Simulation summary

NaMnF₃ (sodium trifluoromanganate) (Fddd) by r2SCAN+U → volumetric mass density 3.05 g cm⁻³, energy relative to competing phases 50 meV/atom; vs expt.: NaMnF3 (Pnma): density 3.508 g/cm³ (X-ray density)
Co3 Li2 O8 Te1 (C2/m) by r2SCAN+U → volumetric mass density 5.16 g cm⁻³, energy relative to competing phases 38 meV/atom
Br2 I3 Re3 S2 (P1̄), non-spin-polarized by GGA-PBE → volumetric mass density 5.16 g cm⁻³, cohesion energy 4.05 eV per atom
Bi1 S2 Ti1 (P6₃/mmc) by r²SCAN → volumetric mass density 6.07 g cm⁻³, energy relative to competing phases 35 meV/atom, cohesion energy 4.31 eV per atom, total DOS at the Fermi energy 0.58 per eV per atom